Q: What does r²SCAN+rVV10 give for SnS-structured SnS in the monolayer limit (at -2% strain along the armchair axis with the other axis held, in a form with the polar displacement turned along the zigzag axis, on the polar form's lattice) (remark: not checked against measurements)?
A: The ΔE vs. the polar structure is 72.10 meV per 4-atom cell.

Task: estimate the r²SCAN+rVV10 result for a single GeS sheet adopting the SnS crystal structure (at +4% strain along the zigzag axis with the other axis held, in a form with no polar shift, on the polar form's lattice) (remark: not checked against measurements).
Answer: ΔE vs. the polar structure 811.30 meV per 4-atom cell

Task: estimate the DFT (LDA) result for an SnS-type monolayer of GeSe (at +4% strain along the armchair axis with the other axis held, in a form with the polar displacement turned along the zigzag axis, on the polar form's lattice) (remark: not checked against measurements).
Answer: ΔE vs. the polar structure 78.06 meV per 4-atom cell

Task: estimate the r²SCAN+rVV10 result for an SnS-type monolayer of SnSe (at -1% biaxial strain, in a form with no polar shift, on the polar form's lattice) (remark: not checked against measurements).
Answer: ΔE vs. the polar structure 55.84 meV per 4-atom cell